DFT results

| crystal | system | method | remark | result |
|---|---|---|---|---|
| Si–Si bond-breaking reaction between water and SiH(GeH3)2-SiH3 (a cluster representing SiGe) under aqueous conditions | in neat water with 3 additional explicit waters, direct route without adduct formation | r²SCAN-D4/SMD//B3LYP-D4 | this method missed its lab check; the change with temperature is unreliable | log₁₀(k_TST/s⁻¹) per bond (pure H₂O, 80 °C) -9.7; log₁₀(k_TST/s⁻¹) per bond (pure H₂O, 160 °C) -6.9 |
| aqueous-phase scission of the molybdenum–oxygen bond in MoO2(OH)-OMoO2OH (a molecular model for MoO3) by NH3 | plus 3 explicit H2O, etchant conc. 1 M, route beginning with attachment of the incoming group to the metal | ωB97M-V/C-PCM//B3LYP-D4 | this method missed its lab check; the change with temperature is unreliable; the metal has fewer neighbors than in many solids, so may react far more easily than its film; the metal may hold too few waters; ωB97M-V's barriers on metals are below measured ones; forms with a further bridge, which can be much lower, were left out | per-bond log10 TST rate (rate in s⁻¹) for 1 M etchant at T = 80 °C 3.6 |
| aqueous cleavage of the Hf-O bond of Hf(OH)3-OTi(OH)3 (a cluster model of doped or mixed HfO2) by H2O2 (keeping its O-O bond) | plus 3 explicit H2O, etchant conc. 1 M, route beginning with attachment of the incoming group to the metal | r²SCAN-D4/SMD//B3LYP-D4 | this method missed its lab check; the change with temperature is unreliable; the metal has fewer neighbors than in many solids, so may react far more easily than its film; the metal may hold too few waters; ωB97M-V's barriers on metals are below measured ones; forms with a further bridge, which can be much lower, were left out | per-bond log10 TST rate (rate in s⁻¹) for 1 M etchant at T = 80 °C 2.3 |
| wet-etch step in which the Ge-O bond of the SiGe oxide model Ge(OH)3-OSi(OH)3 is acid-hydrolyzed with aqueous H3O⁺ | 3 additional explicit water molecules, 1 M etchant, associative mechanism | r²SCAN-D4/SMD//B3LYP-D4 | this method missed its lab check; the change with temperature is unreliable; probably too high, as the hydronium must stay beside the bond | per-bond log10 TST rate (rate in s⁻¹) for 1 M etchant at T = 80 °C 2.6; per-bond log10 TST rate (rate in s⁻¹) for 1 M etchant at T = 160 °C 2.3 |
| nucleophilic cleavage of the Si–Cl bond in Si(SiH3)3–Cl (a cluster model for Si following a halogen etch) by the F⁻ anion in aqueous media | 1 further explicit water, etchant at 1 mol/L, associative path | ωB97M-V/C-PCM//B3LYP-D4 | this method missed its lab check; the change with temperature is unreliable; rough, as its top isn't a saddle; with so few waters the separated reactants lie too high, so the etchant seems too reactive | per-bond log10 TST rate (rate in s⁻¹) for 1 M etchant at T = 80 °C 7.2 |
| aqueous-phase scission of the tungsten–oxygen bond in WO2(OH)-OWO2OH (a molecular model for WO3) by H2SO4 | microsolvated by 3 additional H2O, c(preassociated etchant) = 1 mol/L, entering ligand first adds to the metal center | LC-ωPBE-D3(BJ)/SMD//B3LYP-D4 | this method missed its lab check; the change with temperature is unreliable; a lower path may exist; the metal has fewer neighbors than in many solids, so may react far more easily than its film; the metal may hold too few waters; ωB97M-V's barriers on metals are below measured ones; forms with a further bridge, which can be much lower, were left out | base-10 logarithm of the per-bond Eyring rate in s⁻¹ at 80 °C and a pre-associated etchant concentration of 1 mol L⁻¹ 5.6; base-10 logarithm of the per-bond Eyring rate in s⁻¹ at 160 °C and a pre-associated etchant concentration of 1 mol L⁻¹ 7.0 |
| the aqueous cleavage of the Si-O bond of Si(CH=CH2)(OH)2-OSiH3 (a cluster model of a low-k film or a silane's monolayer) by HF2⁻ | 3 further explicit waters, etchant at 1 mol/L, associative path | ωB97M-V/C-PCM//B3LYP-D4 | this method missed its lab check; the change with temperature is unreliable | per-bond log10 TST rate (rate in s⁻¹) for 1 M etchant at T = 80 °C 3.0 |
| breaking of the silicon-silicon bond in SiH(SiH3)2-SiH3 (a molecular model of silicon) by HCl under aqueous conditions | explicit solvation by 3 extra waters, 1 molar etchant in preassociated form, direct channel, not via an adduct | r²SCAN-D4/SMD//B3LYP-D4 | this method missed its lab check; the change with temperature is unreliable | base-10 logarithm of the per-bond Eyring rate in s⁻¹ at 80 °C and a pre-associated etchant concentration of 1 mol L⁻¹ -9.7 |
| aqueous cleavage of the Hf-O bond of Hf(OH)3-OHf(OH)3 (a cluster model of HfO2) by oxalic acid | plus 3 explicit H2O, etchant conc. 1 M, route beginning with attachment of the incoming group to the metal | ωB97M-V/C-PCM//B3LYP-D4 | this method missed its lab check; the change with temperature is unreliable; rough, as its top isn't a saddle; the metal has fewer neighbors than in many solids, so may react far more easily than its film; the metal may hold too few waters; ωB97M-V's barriers on metals are below measured ones; forms with a further bridge, which can be much lower, were left out | per-bond log10 TST rate (rate in s⁻¹) for 1 M etchant at T = 80 °C 0.8 |
| the aqueous cleavage of the Sn-O bond of Sn(OH)3-OGa(OH)2(H2O) (a cluster model of an oxide of In, Ga, Zn or Sn, such as IGZO or ITO) by OH⁻ | 3 further explicit waters, etchant at 1 mol/L, hydrolysis | LC-ωPBE-D3(BJ)/SMD//B3LYP-D4 | this method missed its lab check; the change with temperature is unreliable; the metal has fewer neighbors than in many solids, so may react far more easily than its film; the metal may hold too few waters; ωB97M-V's barriers on metals are below measured ones; forms with a further bridge, which can be much lower, were left out | per-bond log10 TST rate (rate in s⁻¹) for 1 M etchant at T = 80 °C 5.9 |
| Si–O bond cleavage in Si(OH)3-OSiH3 (a cluster model of SiO2) by H2F3⁻ in aqueous solution | 3 additional explicit water molecules, 1 M etchant, associative mechanism | ωB97M-V/C-PCM//B3LYP-D4 | this method missed its lab check; the change with temperature is unreliable | per-bond log10 TST rate (rate in s⁻¹) for 1 M etchant at T = 80 °C 4.1 |
| hydrolysis of the Si-Si bond in SiH(SiH3)F-SiH3 (a cluster model of silicon) in aqueous solution | extra explicit H2O: 3, medium: pure water, mechanism: associative | DLPNO-CCSD(T)/CBS//B3LYP-D4 plus ωB97M-V/SMD solvation | this method missed its lab check; the change with temperature is unreliable | log₁₀(k_TST/s⁻¹) per bond (pure H₂O, 80 °C) -4.4; log₁₀(k_TST/s⁻¹) per bond (pure H₂O, 160 °C) -2.6 |
| Si–Si bond cleavage in the silicon cluster model Si(SiH3)2(OH)-SiH3 by HF and acetic acid in aqueous solution | microsolvated by 3 additional H2O, c(preassociated etchant) = 1 mol/L, associative path | PBE0-D3(BJ)/SMD//B3LYP-D4 | this method missed its lab check; the change with temperature is unreliable | base-10 logarithm of the per-bond Eyring rate in s⁻¹ at 80 °C and a pre-associated etchant concentration of 1 mol L⁻¹ -2.4 |
| Si–Cl cleavage reaction of SiCl(OH)2-Cl with HF2⁻ in water | 3 additional explicit water molecules, 1 M etchant, associative mechanism | DLPNO-CCSD(T)/CBS//B3LYP-D4 plus ωB97M-V/SMD solvation | this method missed its lab check; the change with temperature is unreliable | per-bond log10 TST rate (rate in s⁻¹) for 1 M etchant at T = 80 °C 5.7 |
| aqueous cleavage of the Si-O bond of Si(OH)3-OC2H5 (a cluster model of deposited SiO2) by HF2⁻ | 3 additional explicit water molecules, 1 M etchant, associative mechanism | ωB97M-V/C-PCM//B3LYP-D4 | this method missed its lab check; the change with temperature is unreliable | per-bond log10 TST rate (rate in s⁻¹) for 1 M etchant at T = 80 °C 3.7 |
| aqueous cleavage of the Al-O bond of [Al(OH)3-OSi(OH)3]⁻ (a cluster model of a silicate of Al) by F⁻ | plus 3 explicit H2O, etchant conc. 1 M, route beginning with attachment of the incoming group to the metal | ωB97M-V/C-PCM//B3LYP-D4 | this method missed its lab check; the change with temperature is unreliable; continuum solvation is poor at so high a charge; the metal has fewer neighbors than in many solids, so may react far more easily than its film; the metal may hold too few waters; ωB97M-V's barriers on metals are below measured ones; forms with a further bridge, which can be much lower, were left out | per-bond log10 TST rate (rate in s⁻¹) for 1 M etchant at T = 80 °C 3.9 |
| HF-mediated water attack that cleaves the Si–O bond of Si(CH3)(OH)2-OSiH3 (a molecular model of a low-κ organosilicate) in aqueous solution | 1 M etchant, +3 explicit H2O, direct reaction, no adduct formed | PBE0-D3(BJ)/SMD//B3LYP-D4 | this method missed its lab check; the change with temperature is unreliable | per-bond log10 TST rate (rate in s⁻¹) for 1 M etchant at T = 80 °C -2.7 |
| the aqueous cleavage of the Si-B bond of SiH2(OH)-BH3⁻ (a cluster model of boron-doped silicon) by water | 3 further explicit waters, in pure water, direct path with no adduct | r²SCAN-D4/SMD//B3LYP-D4 | this method missed its lab check; the change with temperature is unreliable | log₁₀(k_TST/s⁻¹) per bond (pure H₂O, 80 °C) -5.9; log₁₀(k_TST/s⁻¹) per bond (pure H₂O, 160 °C) -3.9 |
| aqueous cleavage of the Hf-N bond of Hf(NH2)3-NHHf(NH2)3 (a cluster model of a nitrogen-rich nitride of Hf) by H2O2 (keeping its O-O bond) | plus 3 explicit H2O, etchant conc. 1 M, route beginning with attachment of the incoming group to the metal | r²SCAN-D4/SMD//B3LYP-D4 | this method missed its lab check; the change with temperature is unreliable; rough, as its top isn't a saddle; the metal has fewer neighbors than in many solids, so may react far more easily than its film; the metal may hold too few waters; ωB97M-V's barriers on metals are below measured ones; forms with a further bridge, which can be much lower, were left out | per-bond log10 TST rate (rate in s⁻¹) for 1 M etchant at T = 80 °C 5.9 |
| aqueous-phase scission of the germanium–oxygen bond in Ge(OH)3-OGeH3 (a molecular model for GeO2) by H3PO4 | 3 additional explicit water molecules, 1 M etchant, associative mechanism | PBE0-D3(BJ)/SMD//B3LYP-D4 | this method missed its lab check; the change with temperature is unreliable | per-bond log10 TST rate (rate in s⁻¹) for 1 M etchant at T = 80 °C 5.7; per-bond log10 TST rate (rate in s⁻¹) for 1 M etchant at T = 160 °C 4.8 |
| aqueous-phase scission of the tin–oxygen bond in Sn(OH)3-OSn(OH)3 (a molecular model for SnO2) by H2SO4 | microsolvated by 3 additional H2O, c(preassociated etchant) = 1 mol/L, entering ligand first adds to the metal center | r²SCAN-D4/SMD//B3LYP-D4 | this method missed its lab check; the change with temperature is unreliable; the metal has fewer neighbors than in many solids, so may react far more easily than its film; the metal may hold too few waters; ωB97M-V's barriers on metals are below measured ones; forms with a further bridge, which can be much lower, were left out | base-10 logarithm of the per-bond Eyring rate in s⁻¹ at 80 °C and a pre-associated etchant concentration of 1 mol L⁻¹ 5.0; base-10 logarithm of the per-bond Eyring rate in s⁻¹ at 160 °C and a pre-associated etchant concentration of 1 mol L⁻¹ 6.6 |
| aqueous oxidation of the Ge-Ge bond of GeH3-GeH3 (a cluster model of germanium) by H2O2 | oxidation in a single elementary step, 1 molar etchant, 3 more waters included explicitly | ωB97M-V/C-PCM//B3LYP-D4 | this method missed its lab check; the change with temperature is unreliable; B3LYP-D4 and ωB97M-V disagree, so the saddle may be misplaced; probably too high, as this functional overestimates saddles with a long O-O bond; ωB97M-V's barriers for Ge and SiGe are far above those from measured etch rates | per-bond log10 TST rate (rate in s⁻¹) for 1 M etchant at T = 80 °C -15.6 |
| combined attack of HF(aq) and H3O⁺(aq) that cleaves the Si–N bond in silicon nitride modeled as the cluster Si(NH2)2F-NHSiH3 | microsolvated by 3 additional H2O, c(preassociated etchant) = 1 mol/L, associative path | DLPNO-CCSD(T)/CBS//B3LYP-D4 plus ωB97M-V/SMD solvation | this method missed its lab check; the change with temperature is unreliable; probably overstates the barrier, as another protonated group would leave first; ωB97M-V's Si-N barriers are far below those from measured etch rates | base-10 logarithm of the per-bond Eyring rate in s⁻¹ at 80 °C and a pre-associated etchant concentration of 1 mol L⁻¹ 8.1 |
| aqueous-phase scission of the silicon–oxygen bond in Si(OH)2F-OSi(OH)3 (a molecular model for SiO2) by HCl | microsolvated by 3 additional H2O, c(preassociated etchant) = 1 mol/L, associative path | ωB97M-V/C-PCM//B3LYP-D4 | this method missed its lab check; the change with temperature is unreliable | base-10 logarithm of the per-bond Eyring rate in s⁻¹ at 80 °C and a pre-associated etchant concentration of 1 mol L⁻¹ -0.2 |
| aqueous oxidation of the Si-Si bond of SiH(OH)-SiH2 in the ring SiH(OH)(SiH2)4 (a cluster model of amorphous silicon) by H2O2 | multistep oxidation in 1 M etchant with 3 extra explicit solvent waters | LC-ωPBE-D3(BJ)/SMD//B3LYP-D4 | this method missed its lab check; the change with temperature is unreliable | per-bond log10 TST rate (rate in s⁻¹) for 1 M etchant at T = 80 °C -4.5 |
| the aqueous oxidation of the Si-Si bond of Si(OH)3-SiH3 (a cluster model of silicon) by H2O2 | 3 further explicit waters, etchant at 1 mol/L, multistep oxidation | LC-ωPBE-D3(BJ)/SMD//B3LYP-D4 | this method missed its lab check; the change with temperature is unreliable | per-bond log10 TST rate (rate in s⁻¹) for 1 M etchant at T = 80 °C -7.4 |
| zinc–oxygen bond breaking in Zn(OH)(H2O)2–OSn(OH)3 on reaction with HCl in water (cluster model of an oxide of indium, gallium, zinc or tin, for example IGZO or ITO) | microsolvated by 3 additional H2O, c(preassociated etchant) = 1 mol/L, entering ligand first adds to the metal center | LC-ωPBE-D3(BJ)/SMD//B3LYP-D4 | this method missed its lab check; the change with temperature is unreliable; the metal has fewer neighbors than in many solids, so may react far more easily than its film; the metal may hold too few waters; ωB97M-V's barriers on metals are below measured ones; forms with a further bridge, which can be much lower, were left out | base-10 logarithm of the per-bond Eyring rate in s⁻¹ at 80 °C and a pre-associated etchant concentration of 1 mol L⁻¹ 9.1 |
| the aqueous cleavage of the Al-O bond of Al(OH)2(H2O)-OAl(OH)2(H2O) (a cluster model of Al2O3) by Cl⁻ | 3 further explicit waters, etchant at 1 mol/L, a path on which the metal first binds the new group | LC-ωPBE-D3(BJ)/SMD//B3LYP-D4 | this method missed its lab check; the change with temperature is unreliable; the metal has fewer neighbors than in many solids, so may react far more easily than its film; the metal may hold too few waters; ωB97M-V's barriers on metals are below measured ones; forms with a further bridge, which can be much lower, were left out | per-bond log10 TST rate (rate in s⁻¹) for 1 M etchant at T = 80 °C 5.8 |
| the aqueous cleavage of the Si-N bond of Si(NH2)2F-NHSiH3 (a cluster model of silicon nitride) by HF2⁻ | 6 further explicit waters, etchant at 1 mol/L, associative path | LC-ωPBE-D3(BJ)/SMD//B3LYP-D4 | this method missed its lab check; the change with temperature is unreliable; probably overstates the barrier, as another protonated group would leave first; ωB97M-V's Si-N barriers are far below those from measured etch rates | per-bond log10 TST rate (rate in s⁻¹) for 1 M etchant at T = 80 °C 5.4 |
| the aqueous cleavage of the Si-O bond of Si(CH3)3-OSi(OH)3 (a cluster model of a silylated oxide or low-k film) by HF with acetic acid | 3 further explicit waters, etchant at 1 mol/L, its parts already together, associative path | PBE0-D3(BJ)/SMD//B3LYP-D4 | this method missed its lab check; the change with temperature is unreliable | base-10 logarithm of the per-bond Eyring rate in s⁻¹ at 80 °C and a pre-associated etchant concentration of 1 mol L⁻¹ -2.7 |
| oxidation of the Si–Si bond in the silicon cluster model Si(OH)3-SiH3 by HO2⁻ in aqueous solution | multistep oxidation in 1 M etchant with 2 extra explicit solvent waters | LC-ωPBE-D3(BJ)/SMD//B3LYP-D4 | this method missed its lab check; the change with temperature is unreliable | per-bond log10 TST rate (rate in s⁻¹) for 1 M etchant at T = 80 °C 4.0 |
| oxidation of the Si–Si bond in the silicon cluster model Si(SiH3)2(OH)-SiH3 by HO2⁻ in aqueous solution | multistep oxidation in 1 M etchant with 3 extra explicit solvent waters | ωB97M-V/C-PCM//B3LYP-D4 | this method missed its lab check; the change with temperature is unreliable | per-bond log10 TST rate (rate in s⁻¹) for 1 M etchant at T = 80 °C 8.2 |